Relaxed structures from a DFT study of these cases:
- an O vacancy with added NH near the interface of amorphous SiO2 on amorphous InGaZnO4
- an O vacancy near the interface of amorphous SiO2 on amorphous InGaZnO4

They can include metastable forms and reference structures, such as a clean host or a free molecule. Learned potentials proposed many of the starting structures, and made any amorphous part.

A periodic cell (Ga20HIn20NO149Si35Zn20, charge +3, net moment 1 μB), relaxed in r2SCAN:
246
Lattice="11 0 0 0 11 0 0 0 26.3236" pbc="T T T"
O 6.889 4.544 0.009
Si 9.379 10.119 0.116
O 4.766 10.266 0.081
O 7.686 9.947 0.242
O 6.75 1.88 0.445
O 9.826 0.578 0.505
Zn 8.868 2.153 0.506
Zn 0.445 5.825 0.533
O 1.588 7.471 0.494
O 4.671 3.726 0.618
Ga 6.309 0.127 0.738
O 2.167 2.465 0.739
O 2.126 10.373 0.835
In 5.385 5.789 0.924
O 9.533 6.069 0.944
O 6.523 7.533 1.153
O 10.079 9.062 1.167
In 8.549 7.672 1.644
Ga 1.003 8.755 1.832
Zn 3.003 3.851 1.933
O 9.087 3.269 2.094
O 1.092 4.726 2.135
In 1.93 0.975 2.209
O 6.042 10.783 2.515
O 4.228 5.421 2.68
Zn 4.615 9.377 2.674
Ga 10.739 3.587 2.775
O 2.789 8.46 2.845
O 0.133 7.476 3.036
Zn 7.835 2.409 3.205
O 5.988 2.809 3.205
O 0.764 10.23 3.167
O 0.492 2.019 3.328
O 3.51 10.924 3.41
O 3.165 2.561 3.483
O 8.153 8.562 3.494
O 6.931 5.56 3.706
Ga 5.438 4.465 3.76
Zn 0.911 5.885 3.783
Zn 3.656 6.99 3.804
Zn 7.464 10.317 3.814
In 5.043 1.181 4.059
O 8.558 0.894 4.151
Ga 2.26 9.79 4.188
O 5.123 8.252 4.337
O 10.414 4.531 4.415
Zn 6.815 7.378 4.525
In 9.967 8.198 4.55
In 10.641 0.614 4.615
In 8.4 4.833 5.024
O 2.38 6.178 5.045
Ga 2.544 2.184 5.185
O 6.286 10.924 5.324
O 1.718 0.547 5.457
O 4.732 4.659 5.469
O 7.258 3.204 5.641
O 8.469 6.891 5.551
O 10.238 9.858 5.656
O 2.492 8.953 5.783
O 4.248 1.892 5.955
Zn 5.208 9.343 6.027
O 10.99 7.083 6.116
O 10.08 1.901 6.249
Zn 10.863 3.689 6.232
In 7.911 1.246 6.298
O 1.849 3.509 6.349
Ga 3.104 4.977 6.357
Ga 1.703 7.473 6.558
Ga 5.67 3.604 6.73
O 9.397 4.808 7.123
Ga 9.5 6.661 7.1
O 6.341 8.072 7.077
In 2.103 10.484 7.293
O 6.165 1.936 7.647
O 2.395 6.131 7.642
Zn 10.075 9.783 7.556
O 4.283 10.216 7.556
Ga 4.543 1.047 7.697
O 6.598 4.985 7.717
O 8.25 10.645 7.663
O 4.024 3.991 7.899
Ga 7.517 9.027 8.061
Zn 10.402 1.627 8.207
O 1.467 8.59 8.247
O 9.151 8.004 8.302
O 2.791 1.318 8.351
Ga 8.081 4.096 8.441
Zn 5.797 6.685 8.369
O 0.354 10.97 8.353
O 8.574 2.303 8.472
Ga 2.389 3.115 8.463
O 0.539 3.252 8.854
O 4.454 7.747 9.321
Ga 6.91 1.646 9.409
In 2.461 7.185 9.467
O 5.137 0.78 9.704
Zn 4.957 4.229 9.766
O 9.023 4.997 9.815
O 6.954 9.202 9.811
In 4.866 9.682 9.786
H 9.22 7.614 9.858
O 6.761 3.443 10.005
Zn 0.928 9.776 9.99
O 3.244 3.197 10.245
Ga 10.547 3.992 10.226
O 6.112 6.007 10.408
O 3.421 5.804 10.692
O 2.899 10.202 10.707
O 10.365 10.624 10.769
O 7.716 0.911 10.896
In 3.25 1.237 10.873
O 9.345 7.827 10.858
Ga 7.712 5.46 11.104
O 1.423 8.139 11.113
In 8.406 10.001 11.094
O 0.589 5.066 11.312
O 9.856 2.752 11.446
Zn 2.481 4.368 11.534
Ga 4.797 6.752 11.481
N 8.631 7.04 11.729
Ga 10.658 1.099 11.83
O 1.378 1.73 11.959
In 7.755 2.634 12.029
O 4.834 8.553 12.022
O 5.654 2.475 12.369
In 0.438 6.948 12.475
O 7.513 4.597 12.689
In 2.804 9.168 12.709
O 3.635 0.872 12.982
O 7.684 9.495 12.979
Zn 0.292 4.038 13.067
O 4.576 5.73 13.146
O 9.893 0.135 13.306
Si 5.075 1.458 13.52
O 2.293 4.433 13.464
O 2.317 7.107 13.487
O 10.432 8.481 13.522
Zn 8.529 7.822 13.587
Ga 5.812 9.195 13.567
O 5.986 0.119 13.673
O 10.345 5.633 13.686
O 1.335 10.328 13.764
In 5.847 4.15 14.01
Si 3.126 5.767 13.972
Zn 7.898 0.165 14.12
In 1.874 1.485 14.053
O 8.228 2.096 14.098
O 10.908 2.543 14.121
Si 10.77 9.966 14.059
O 6.585 7.681 14.372
O 4.098 9.262 14.501
O 4.942 2.441 14.773
Si 9.525 2.565 14.992
Si 9.811 5.539 15.225
O 8.654 6.694 15.373
O 9.211 4.071 15.484
O 3.456 5.704 15.539
O 6.43 5.234 15.576
Si 6.983 6.706 15.625
O 10.288 10.056 15.611
O 2.109 2 15.95
Si 4.07 9.694 16.095
O 9.771 1.579 16.24
O 0.064 5.792 16.176
O 5.404 10.586 16.274
O 7.896 10.843 16.378
O 2.756 10.539 16.478
Si 9.516 0.038 16.651
O 6.645 7.405 17.028
O 4.401 3.757 17.057
Si 3.595 5.136 17.069
O 4.223 8.45 17.088
Si 6.511 0.216 17.245
Si 2.479 1.014 17.161
O 6.309 1.811 17.369
O 2.091 4.955 17.647
Si 0.587 5.548 17.686
Si 5.27 7.51 17.897
O 3.797 1.434 18.011
Si 4.97 2.554 17.955
O 4.468 6.121 18.014
O 1.258 0.932 18.205
O 9.929 10.752 18.162
O 0.59 7.022 18.344
O 10.573 4.56 18.471
O 6.524 10.546 18.709
Si 10.913 0.719 19.053
O 10.058 2.077 19.261
O 5.776 8.104 19.317
O 5.385 3.115 19.417
O 2.636 8.119 19.641
Si 10.334 3.588 19.75
Si 1.193 7.392 19.786
Si 5.909 9.627 19.9
O 4.382 9.992 20.313
O 3.142 3.999 20.4
O 0.27 0.041 20.456
O 0.669 3.509 20.641
O 1.382 6.025 20.616
O 0.205 8.406 20.561
Si 4.722 3.874 20.671
O 9.12 4.143 20.693
O 5.26 5.395 20.866
Si 3.368 8.869 20.887
Si 1.798 4.545 21.085
O 6.772 9.791 21.244
Si 0.64 9.757 21.355
O 2.22 9.65 21.714
O 4.091 7.712 21.782
O 4.977 3.048 22.036
Si 5.027 6.428 22.089
Si 8.843 3.993 22.28
O 6.499 6.963 22.456
O 7.553 3.074 22.555
O 1.956 4.614 22.686
O 10.858 9.864 22.741
O 6.092 0.857 22.837
Si 6.778 10.396 22.767
O 8.921 8.069 22.88
Si 6.124 2.451 22.997
O 10.196 3.44 22.971
O 8.574 5.43 23.068
O 8.351 10.637 23.115
O 4.379 5.571 23.338
Si 7.877 6.909 23.25
Si 9.461 9.513 23.42
O 6.089 9.412 23.831
Si 2.935 5.03 23.885
O 5.789 2.86 24.542
Si 10.596 3.426 24.542
O 2.324 6.327 24.672
O 0.755 2.335 24.816
O 2.991 3.693 24.831
O 7.59 6.953 24.866
O 9.739 9.478 25.006
O 2.853 9.069 25.056
O 3 0.896 25.153
O 10.911 4.904 25.175
O 9.135 3.149 25.253
Si 2.26 2.351 25.433
In 8.71 5.238 25.584
Si 2.755 7.542 25.649
In 6.117 8.445 25.585
Si 3.166 10.443 25.894
Si 5.966 3.197 26.108
O 4.305 7.221 26.11

A periodic cell (Ga20HIn20NO149Si35Zn20, charge +4, net moment 2 μB), relaxed in r2SCAN:
246
Lattice="11 0 0 0 11 0 0 0 26.3236" pbc="T T T"
O 6.901 4.538 0.004
Si 9.425 10.132 0.105
O 4.771 10.248 0.113
O 7.729 9.939 0.238
O 6.775 1.871 0.456
Zn 8.898 2.14 0.464
Zn 0.457 5.826 0.517
O 1.612 7.456 0.482
O 9.866 0.577 0.555
O 4.696 3.704 0.64
Ga 6.337 0.11 0.729
O 2.167 2.449 0.74
O 2.121 10.351 0.828
In 5.402 5.777 0.93
O 9.545 6.07 0.94
O 10.12 9.049 1.133
O 6.512 7.542 1.152
In 8.549 7.696 1.574
Ga 1.026 8.754 1.8
Zn 3.016 3.838 1.922
O 9.12 3.276 2.049
O 1.116 4.722 2.117
In 1.917 0.96 2.197
O 6.053 10.792 2.512
Zn 4.62 9.389 2.637
Ga 10.766 3.585 2.745
O 4.23 5.417 2.681
O 2.809 8.464 2.83
O 0.172 7.479 3.014
Zn 7.856 2.393 3.112
O 0.762 10.224 3.172
O 0.517 2.029 3.343
O 6.029 2.807 3.27
O 8.167 8.579 3.438
O 3.504 10.933 3.397
O 3.197 2.578 3.497
O 6.923 5.55 3.66
Ga 5.426 4.459 3.767
Zn 0.937 5.887 3.753
Zn 3.672 6.996 3.79
Zn 7.476 10.325 3.803
O 8.552 0.92 4.137
In 5.042 1.176 4.055
Ga 2.269 9.781 4.171
O 5.136 8.264 4.324
O 10.43 4.529 4.385
Zn 6.827 7.385 4.429
In 9.982 8.227 4.486
In 10.636 0.628 4.615
In 8.415 4.84 4.945
O 2.393 6.181 5.035
Ga 2.551 2.181 5.181
O 6.291 10.921 5.326
O 1.705 0.556 5.466
O 4.754 4.667 5.491
O 8.464 6.899 5.492
O 10.166 9.879 5.629
O 7.305 3.262 5.753
O 2.517 8.967 5.777
O 4.25 1.878 5.966
Zn 5.207 9.334 6.023
O 10.996 7.135 6.073
Zn 10.874 3.681 6.185
In 7.881 1.245 6.274
O 10.048 1.913 6.264
Ga 3.113 4.98 6.349
O 1.855 3.508 6.354
Ga 1.714 7.478 6.527
Ga 5.679 3.624 6.768
Ga 9.498 6.72 7.037
O 9.448 4.86 7.069
O 6.316 8.083 7.122
In 2.1 10.489 7.289
Zn 10.06 9.8 7.529
O 2.405 6.146 7.623
O 4.29 10.222 7.578
Ga 4.539 1.059 7.704
O 6.162 1.95 7.693
O 8.243 10.686 7.678
O 6.588 4.962 7.82
O 4.011 3.99 7.908
Ga 7.508 9.065 8.06
Zn 10.37 1.618 8.207
O 1.466 8.594 8.234
Ga 8.178 4.136 8.296
O 9.136 8.029 8.271
O 0.342 10.969 8.348
O 2.779 1.314 8.363
Ga 2.365 3.117 8.443
Zn 5.823 6.718 8.421
O 8.565 2.357 8.57
O 0.516 3.237 8.848
O 4.431 7.755 9.431
Ga 6.882 1.713 9.467
In 2.424 7.172 9.453
O 5.103 0.81 9.753
Zn 4.907 4.252 9.77
O 9.004 4.976 9.78
O 6.921 9.223 9.807
In 4.838 9.72 9.778
H 9.189 7.617 9.851
Zn 0.88 9.745 9.969
O 3.187 3.187 10.246
O 6.648 3.427 10.218
Ga 10.525 3.981 10.213
O 6.109 6.043 10.388
O 3.411 5.776 10.654
O 2.85 10.181 10.713
O 10.298 10.602 10.732
In 3.152 1.218 10.814
O 9.293 7.833 10.847
O 7.654 0.931 10.973
Ga 7.684 5.418 11.047
O 1.385 8.113 11.103
In 8.342 10.003 11.111
O 0.557 5.059 11.305
Ga 4.762 6.827 11.379
O 9.863 2.76 11.482
Zn 2.451 4.376 11.524
N 8.592 7.016 11.702
Ga 10.608 1.063 11.788
O 1.326 1.677 11.948
In 7.792 2.657 12.088
O 4.812 8.585 12.054
In 0.4 6.93 12.47
O 5.653 2.583 12.582
O 7.554 4.639 12.696
In 2.774 9.139 12.707
O 3.607 0.9 12.961
O 7.636 9.498 13.011
Zn 0.263 4.016 13.056
O 4.544 5.783 13.101
O 9.881 0.127 13.296
O 2.274 4.441 13.449
O 2.276 7.11 13.502
O 10.384 8.466 13.503
Si 5.015 1.415 13.558
Zn 8.485 7.79 13.563
Ga 5.78 9.172 13.609
O 5.954 0.134 13.745
O 10.328 5.612 13.691
O 1.309 10.29 13.776
In 1.788 1.431 14.025
In 5.875 4.34 13.961
Si 3.105 5.773 13.956
O 8.23 2.084 14.129
Si 10.735 9.94 14.052
Zn 7.894 0.152 14.151
O 10.917 2.552 14.184
O 6.574 7.668 14.419
O 4.069 9.265 14.528
O 4.905 2.558 14.723
Si 9.518 2.564 15.032
Si 9.817 5.533 15.238
O 8.666 6.695 15.388
O 9.198 4.071 15.508
O 3.496 5.667 15.511
O 6.445 5.237 15.627
O 10.252 10.042 15.602
Si 7.01 6.714 15.678
O 2.371 1.939 15.853
Si 4.052 9.653 16.135
O 0.082 5.777 16.172
O 9.753 1.561 16.265
O 5.371 10.576 16.305
O 7.879 10.819 16.396
O 2.738 10.471 16.574
Si 9.501 0.015 16.666
O 4.42 3.709 17.032
Si 3.619 5.103 17.049
O 6.681 7.395 17.086
O 4.245 8.391 17.091
Si 2.52 0.994 17.155
Si 6.497 0.185 17.273
O 6.295 1.784 17.373
O 2.113 4.921 17.613
Si 0.611 5.526 17.682
Si 5.285 7.471 17.931
Si 4.975 2.538 17.988
O 4.5 6.067 18.006
O 1.2 1.052 18.065
O 3.796 1.42 18.063
O 9.945 10.737 18.167
O 0.629 6.997 18.34
O 10.598 4.536 18.462
O 6.515 10.516 18.731
Si 10.935 0.741 19.016
O 10.049 2.067 19.281
O 5.397 3.132 19.426
O 5.764 8.075 19.352
O 2.655 8.079 19.67
Si 10.349 3.58 19.755
Si 1.196 7.378 19.796
Si 5.902 9.602 19.931
O 4.376 9.971 20.339
O 0.42 0.049 20.368
O 3.161 4.049 20.386
O 0.206 8.42 20.529
O 0.695 3.489 20.63
O 1.341 6.018 20.647
Si 4.734 3.897 20.682
O 9.139 4.154 20.69
O 5.303 5.404 20.885
Si 3.373 8.839 20.92
Si 1.804 4.542 21.089
Si 0.661 9.769 21.318
O 6.772 9.773 21.267
O 2.217 9.607 21.747
O 4.106 7.696 21.819
O 4.971 3.059 22.042
Si 5.055 6.422 22.119
Si 8.853 4.003 22.277
O 7.553 3.096 22.55
O 6.517 6.977 22.499
O 1.983 4.581 22.689
O 10.816 9.948 22.657
O 6.083 0.869 22.81
Si 6.759 10.403 22.781
O 8.943 8.092 22.894
Si 6.127 2.459 22.993
O 10.211 3.441 22.955
O 8.6 5.441 23.073
O 8.323 10.651 23.149
Si 7.911 6.922 23.267
O 4.405 5.548 23.355
Si 9.469 9.553 23.405
Si 2.955 5.01 23.888
O 6.05 9.442 23.851
O 5.803 2.843 24.548
Si 10.613 3.418 24.524
O 2.332 6.314 24.653
O 0.769 2.324 24.806
O 3.007 3.682 24.847
O 7.631 6.968 24.886
O 9.808 9.544 24.98
O 2.877 9.055 25.052
O 3.014 0.881 25.162
O 9.144 3.137 25.221
O 10.923 4.89 25.173
Si 2.269 2.336 25.432
In 8.728 5.223 25.583
Si 2.771 7.523 25.632
In 6.105 8.425 25.57
Si 3.177 10.425 25.895
Si 5.984 3.185 26.111
O 4.319 7.19 26.092

A periodic cell (Ga20HIn20NO149Si35Zn20, charge +2), relaxed in r2SCAN:
246
Lattice="11 0 0 0 11 0 0 0 26.3236" pbc="T T T"
O 6.878 4.533 0.005
O 4.771 10.256 0.034
Si 9.361 10.095 0.128
O 7.669 9.933 0.238
O 6.739 1.863 0.439
O 9.813 0.553 0.514
Zn 8.858 2.132 0.517
O 1.565 7.456 0.491
O 4.66 3.711 0.608
Zn 0.426 5.801 0.566
Ga 6.291 0.112 0.737
O 2.16 2.447 0.731
O 2.139 10.366 0.82
In 5.366 5.77 0.936
O 9.512 6.04 0.953
O 6.512 7.508 1.145
O 10.049 9.028 1.174
In 8.528 7.638 1.667
Zn 2.973 3.828 1.943
Ga 0.98 8.71 1.855
O 9.049 3.246 2.105
In 1.901 0.946 2.2
O 1.058 4.694 2.155
O 6.004 10.748 2.503
O 4.196 5.388 2.678
Zn 4.574 9.343 2.695
Ga 10.701 3.557 2.796
O 2.745 8.425 2.854
O 0.096 7.418 3.03
O 0.737 10.199 3.134
Zn 7.788 2.377 3.206
O 5.939 2.775 3.177
O 0.443 1.974 3.31
O 3.475 10.884 3.407
O 3.11 2.516 3.464
O 8.119 8.533 3.507
O 6.899 5.528 3.706
Ga 5.411 4.431 3.762
Zn 0.865 5.837 3.831
Zn 3.611 6.955 3.816
Zn 7.412 10.279 3.828
O 8.51 0.859 4.145
In 5.002 1.149 4.052
Ga 2.207 9.778 4.205
O 5.087 8.209 4.325
O 10.38 4.482 4.438
In 10.59 0.587 4.614
Zn 6.776 7.343 4.563
In 9.938 8.14 4.551
In 8.366 4.789 5.036
O 2.353 6.138 5.061
Ga 2.489 2.138 5.171
O 6.224 10.88 5.313
O 1.674 0.49 5.43
O 4.694 4.62 5.461
O 8.448 6.847 5.53
O 7.192 3.174 5.608
O 10.323 9.794 5.617
O 2.48 8.904 5.779
O 4.188 1.838 5.921
Zn 5.123 9.302 6.023
O 10.97 7.018 6.12
In 7.856 1.248 6.299
O 10.028 1.853 6.261
O 1.793 3.469 6.319
Zn 10.802 3.641 6.314
Ga 3.067 4.923 6.361
Ga 1.676 7.434 6.593
Ga 5.637 3.592 6.74
O 6.287 8.025 7.037
O 9.322 4.769 7.135
Ga 9.462 6.611 7.094
In 2.046 10.427 7.292
Zn 10.053 9.707 7.504
O 8.264 10.609 7.532
O 6.101 1.897 7.625
O 4.242 10.184 7.567
Ga 4.47 1.025 7.672
O 6.554 4.977 7.715
O 2.364 6.067 7.663
O 3.964 3.905 7.859
Ga 7.449 9.047 7.975
Zn 10.295 1.536 8.248
O 9.08 8.014 8.193
O 2.707 1.26 8.272
O 1.485 8.526 8.252
O 0.291 10.89 8.348
Ga 2.304 3.04 8.428
O 8.485 2.278 8.481
Ga 7.995 4.087 8.535
Zn 5.872 6.695 8.458
O 0.456 3.204 8.785
Ga 6.793 1.644 9.426
O 4.457 7.733 9.383
In 2.487 7.097 9.492
O 5.029 0.815 9.709
Zn 4.847 4.159 9.728
O 6.87 9.39 9.679
O 9.023 4.948 9.843
H 9.227 7.776 9.786
In 4.786 9.704 9.794
O 6.636 3.454 9.957
Zn 0.863 9.731 10.028
O 3.124 3.126 10.191
Ga 10.574 3.982 10.219
O 6.443 6.338 10.442
O 3.687 5.654 10.583
O 9.337 8.125 10.716
O 2.844 10.203 10.759
O 10.361 10.73 10.774
O 7.651 0.973 10.912
In 3.196 1.227 10.95
In 8.373 10.056 10.992
O 1.448 8.075 11.075
Ga 7.984 5.76 11.238
O 0.697 5.016 11.252
Ga 4.944 6.789 11.415
O 9.871 2.77 11.462
Zn 2.565 4.379 11.516
N 9.205 7.08 11.76
Ga 10.658 1.128 11.906
O 1.372 1.766 12.036
In 7.763 2.765 11.953
O 4.832 8.59 12.015
O 5.681 2.566 12.384
In 0.283 6.936 12.391
O 7.548 4.702 12.659
In 2.777 9.083 12.729
O 7.682 9.554 12.889
O 3.669 0.986 13.029
Zn 0.399 4.012 13.057
O 4.611 5.815 13.12
O 9.946 0.14 13.383
O 2.398 4.4 13.438
O 2.269 7.067 13.432
Si 5.126 1.541 13.544
Zn 8.592 7.915 13.488
Ga 5.832 9.253 13.536
O 6.008 0.177 13.682
O 10.422 5.54 13.725
O 10.527 8.499 13.673
O 1.4 10.358 13.802
Si 3.151 5.787 13.933
Zn 7.947 0.228 13.991
O 8.268 2.155 14.041
In 5.894 4.236 13.984
In 1.9 1.504 14.11
Si 10.843 9.988 14.148
O 10.939 2.568 14.176
O 6.663 7.77 14.345
O 4.117 9.281 14.497
O 5.045 2.516 14.805
Si 9.527 2.603 14.998
Si 9.835 5.537 15.228
O 8.699 6.716 15.339
O 9.195 4.09 15.532
O 3.47 5.72 15.51
O 6.426 5.331 15.56
Si 7.043 6.78 15.59
O 10.395 10.13 15.705
O 2.138 2.032 16.005
Si 4.092 9.72 16.086
O 0.071 5.807 16.203
O 9.731 1.625 16.266
O 5.418 10.62 16.273
O 7.92 10.837 16.404
O 2.781 10.561 16.496
Si 9.525 0.08 16.683
Si 3.629 5.164 17.042
O 6.694 7.478 17
O 4.415 3.773 17.066
O 4.248 8.478 17.085
Si 6.538 0.23 17.241
Si 2.504 1.027 17.197
O 6.336 1.826 17.38
O 2.131 5.006 17.65
Si 0.616 5.573 17.693
Si 5.316 7.539 17.865
O 3.825 1.45 18.044
Si 4.996 2.571 17.953
O 4.525 6.143 17.974
O 1.286 0.929 18.248
O 9.922 10.795 18.204
O 0.606 7.044 18.363
O 10.619 4.58 18.498
O 6.528 10.566 18.713
Si 10.929 0.736 19.084
O 10.084 2.1 19.291
O 5.799 8.113 19.305
O 5.415 3.136 19.417
O 2.658 8.135 19.654
Si 10.358 3.61 19.766
Si 1.215 7.407 19.799
Si 5.931 9.633 19.894
O 4.409 9.996 20.334
O 3.156 3.998 20.395
O 0.277 0.057 20.493
O 1.413 6.041 20.628
O 0.229 8.418 20.581
O 0.683 3.524 20.671
Si 4.736 3.878 20.668
O 9.136 4.166 20.703
O 5.261 5.401 20.877
Si 3.39 8.879 20.901
Si 1.822 4.557 21.088
O 6.801 9.787 21.238
Si 0.661 9.768 21.376
O 2.243 9.665 21.729
O 4.102 7.715 21.8
O 4.986 3.044 22.031
Si 5.037 6.43 22.102
Si 8.85 3.997 22.285
O 7.559 3.076 22.549
O 6.514 6.96 22.457
O 1.983 4.617 22.688
O 6.111 0.85 22.829
O 10.882 9.855 22.768
Si 6.799 10.388 22.762
O 8.936 8.064 22.884
Si 6.132 2.445 22.991
O 10.196 3.436 22.982
O 8.58 5.427 23.083
O 8.372 10.634 23.112
Si 7.886 6.91 23.259
O 4.397 5.573 23.357
Si 9.475 9.507 23.43
O 6.116 9.398 23.822
Si 2.95 5.025 23.894
O 5.794 2.849 24.535
Si 10.594 3.416 24.553
O 2.325 6.316 24.675
O 0.756 2.325 24.81
O 2.995 3.682 24.829
O 7.593 6.952 24.872
O 2.841 9.055 25.047
O 9.735 9.464 25.016
O 2.998 0.887 25.132
O 10.907 4.892 25.189
O 9.135 3.13 25.262
Si 2.26 2.339 25.428
In 8.7 5.223 25.588
In 6.108 8.438 25.587
Si 2.741 7.534 25.655
Si 3.164 10.434 25.876
Si 5.959 3.184 26.105
O 4.289 7.216 26.125

A periodic cell (Ga20HIn20NO149Si35Zn20), relaxed in r2SCAN:
246
Lattice="11 0 0 0 11 0 0 0 26.3236" pbc="T T T"
O 4.767 10.292 0.045
Si 9.327 10.079 0.116
O 7.635 9.969 0.183
O 6.731 1.889 0.41
O 9.776 0.549 0.459
O 1.551 7.475 0.517
Zn 8.845 2.145 0.617
O 4.652 3.748 0.566
Zn 0.455 5.778 0.59
Ga 6.287 0.153 0.733
O 2.166 2.51 0.721
O 2.116 10.438 0.805
In 5.411 5.795 0.926
O 9.549 6.019 0.994
O 6.651 7.466 1.153
O 10.004 9.027 1.179
In 8.638 7.562 1.911
Ga 0.914 8.708 1.91
Zn 2.995 3.881 1.972
In 1.887 1.004 2.189
O 9.033 3.228 2.195
O 1.056 4.728 2.2
O 6.05 10.775 2.492
O 4.296 5.406 2.669
Zn 4.61 9.371 2.705
O 2.703 8.452 2.833
Ga 10.679 3.611 2.87
O 10.948 7.468 3.093
O 0.727 10.243 3.128
O 5.993 2.841 3.157
O 0.442 2.013 3.331
O 3.504 10.924 3.321
O 3.13 2.532 3.426
Zn 7.85 2.482 3.491
Zn 3.655 6.987 3.747
O 8.16 8.543 3.682
Ga 5.545 4.509 3.779
O 7.005 5.629 3.908
Zn 0.792 5.899 3.912
Zn 7.391 10.279 3.874
In 5.023 1.204 3.997
O 8.548 0.813 4.238
Ga 2.236 9.845 4.154
O 5.13 8.213 4.258
O 10.346 4.527 4.503
In 10.631 0.597 4.656
In 9.953 8.169 4.801
O 2.409 6.14 4.938
Zn 6.823 7.402 4.878
Ga 2.534 2.213 5.153
O 6.144 10.885 5.281
O 1.744 0.553 5.378
O 4.748 4.587 5.437
In 8.384 4.939 5.376
O 7.28 3.139 5.564
O 2.645 9.001 5.703
O 10.614 9.82 5.773
O 4.239 1.898 5.892
O 8.578 6.961 5.864
Zn 5.014 9.306 5.969
O 0.181 6.982 6.112
O 10.104 1.843 6.312
O 1.844 3.562 6.25
Zn 10.853 3.64 6.331
Ga 3.139 4.976 6.288
In 7.911 1.223 6.363
Ga 1.886 7.521 6.514
Ga 5.615 3.504 6.712
O 6.194 7.931 6.95
In 1.956 10.476 7.241
O 9.43 4.758 7.274
O 8.188 10.453 7.419
O 3.004 6.383 7.452
Ga 9.996 6.597 7.513
Ga 4.463 0.967 7.627
O 6.096 1.825 7.589
O 6.581 4.906 7.623
Zn 10.043 9.777 7.642
O 4.222 10.143 7.563
O 3.977 3.899 7.886
Ga 7.505 8.81 7.888
O 2.704 1.263 8.154
O 1.545 8.607 8.169
Zn 10.335 1.641 8.345
O 9.195 8.081 8.323
O 8.45 2.198 8.421
Ga 2.37 3.025 8.449
Zn 5.637 6.591 8.355
O 0.291 10.972 8.478
Ga 7.948 4.013 8.56
O 0.533 3.234 8.736
O 0.333 6.137 8.804
Ga 6.73 1.534 9.388
In 2.261 6.964 9.407
O 4.339 7.631 9.489
O 6.822 9.143 9.587
O 4.98 0.729 9.672
Ga 10.765 4.644 9.688
In 4.721 9.62 9.714
Zn 4.807 4.139 9.822
O 6.584 3.336 9.912
O 8.925 4.803 9.917
Zn 0.911 9.671 10.013
O 3.114 3.032 10.235
O 6.253 6.081 10.401
O 3.461 5.565 10.585
H 9.255 7.592 10.621
O 2.827 10.136 10.742
O 7.59 0.801 10.822
In 8.284 9.857 10.86
O 10.286 10.381 10.875
In 3.154 1.138 11.006
O 1.391 8.015 11.095
Ga 7.901 5.778 11.194
O 0.544 4.927 11.339
Ga 4.769 6.74 11.309
O 9.755 2.505 11.463
Zn 2.366 4.254 11.539
N 9.082 7.196 11.551
In 7.721 2.673 11.834
Ga 10.592 0.912 11.899
O 1.286 1.618 11.997
O 4.759 8.511 12.035
O 5.693 2.504 12.365
In 0.159 6.877 12.371
Zn 10.55 3.84 12.643
O 7.581 4.636 12.598
In 2.697 8.932 12.727
O 7.559 9.568 12.777
O 3.603 1.1 13.087
O 4.571 5.737 13.075
O 2.187 6.867 13.4
Zn 8.531 7.965 13.351
O 9.921 0.047 13.457
O 2.472 4.171 13.47
Ga 5.768 9.207 13.514
Si 5.105 1.542 13.563
O 5.929 0.145 13.717
O 10.231 5.483 13.678
O 10.406 8.381 13.732
Zn 7.908 0.215 13.841
O 1.37 10.152 13.759
In 5.944 4.237 13.919
Si 3.124 5.63 13.901
In 1.914 2.061 14.019
O 8.216 2.116 14.045
O 10.858 2.676 14.163
Si 10.842 9.872 14.174
O 6.753 7.765 14.31
O 4.104 9.191 14.517
O 5.085 2.552 14.8
Si 9.471 2.558 15.008
Si 9.772 5.461 15.228
O 6.364 5.357 15.522
O 3.436 5.644 15.489
O 8.694 6.653 15.493
O 9.103 4.031 15.581
Si 7.052 6.774 15.588
O 10.408 10.031 15.745
O 2.104 2.065 16
O 0.084 5.67 16.137
Si 4.055 9.694 16.078
O 9.732 1.552 16.244
O 5.395 10.57 16.297
O 7.912 10.768 16.447
O 2.752 10.555 16.459
Si 9.521 0.008 16.671
Si 3.622 5.124 17.018
O 6.625 7.51 16.963
Si 2.475 1.02 17.139
O 4.423 3.745 17.075
O 4.168 8.475 17.121
Si 6.529 0.179 17.244
O 6.325 1.778 17.387
Si 0.61 5.513 17.641
O 2.132 4.966 17.656
Si 5.264 7.532 17.845
Si 4.979 2.522 17.94
O 3.797 1.419 18.011
O 4.503 6.12 17.952
O 1.273 0.911 18.217
O 9.913 10.762 18.209
O 0.577 7.003 18.288
O 10.622 4.547 18.498
O 6.501 10.543 18.734
Si 10.927 0.708 19.059
O 10.091 2.073 19.297
O 5.761 8.084 19.298
O 5.377 3.076 19.42
O 2.617 8.105 19.608
Si 1.169 7.385 19.727
Si 10.363 3.583 19.768
Si 5.892 9.601 19.893
O 4.365 9.961 20.324
O 3.141 4.01 20.423
O 0.291 0.039 20.476
O 0.183 8.403 20.507
O 1.357 6.03 20.578
O 0.675 3.513 20.698
Si 4.721 3.842 20.665
O 9.134 4.125 20.703
O 5.286 5.352 20.869
Si 3.353 8.827 20.865
Si 1.798 4.575 21.092
O 6.746 9.755 21.25
Si 0.63 9.728 21.34
O 4.075 7.659 21.746
O 2.204 9.586 21.713
O 4.968 3.002 22.025
Si 5.038 6.401 22.073
Si 8.836 3.963 22.284
O 6.505 6.954 22.422
O 7.548 3.032 22.53
O 1.953 4.71 22.688
O 10.851 9.814 22.733
Si 6.77 10.353 22.775
O 6.09 0.821 22.858
O 8.924 8.032 22.862
Si 6.118 2.419 22.992
O 10.166 3.409 23.013
O 8.556 5.401 23.045
O 8.35 10.598 23.095
Si 7.871 6.88 23.236
O 4.401 5.564 23.339
Si 9.454 9.473 23.42
O 6.106 9.356 23.838
Si 2.947 5.056 23.897
O 5.786 2.869 24.518
Si 10.581 3.422 24.584
O 2.377 6.339 24.724
O 0.756 2.339 24.815
O 2.989 3.691 24.787
O 7.586 6.922 24.843
O 9.713 9.43 25.005
O 3.011 0.92 25.121
O 2.839 9.079 25.076
O 10.916 4.915 25.177
O 9.15 3.151 25.34
Si 2.264 2.365 25.427
In 8.714 5.253 25.631
In 6.191 8.452 25.645
Si 2.757 7.569 25.712
Si 3.164 10.471 25.892
Si 5.955 3.204 26.09
O 4.31 7.279 26.196
O 6.886 4.543 26.311
